Zr5CuSi3 (P63/mcm, #193) | r²SCAN | enthalpy of formation -0.71 eV atom⁻¹
ordered Zr0.25Ti0.75Ni3 (P-3m1, #164) | r²SCAN | volume 11.8 Å^3/atom
SrLu2HfO6 (R3, #146) | r²SCAN | volumetric mass density 8.52 g/cm3 | energy above the convex hull of competing phases 57 meV/atom | crystal binding energy relative to isolated atoms 7.08 eV atom⁻¹
hexagonal yttrium oxysulfide | r2SCAN+rVV10 | volume 16.3 Å^3/atom
Ti3B4C (R-3m, #166) | PBE | enthalpy of formation -1.00 eV atom⁻¹
Hg3As2O6 (P-31m, #162) | HSE06 | calculated band gap 2.02 eV
B2 MnRh | r2SCAN+rVV10 | highest magnetic moment on any atom 3.67 μ_B | μ_0M_s 1.77 T | absolute DOS spin polarization at EF 70 % | energy of the lowest non-ferromagnetic order relative to the ferromagnetic state 5 meV per magnetic atom [experiment: MnRh (tetragonal CuAu (L1_0) type, P4/mmm): ordered moment = 2.3 μB (for Mn, 77 K, neutron diffraction)]
Re3S2Br5 (I4, #79), spin polarisation off | PBE | calculated band gap 1.80 eV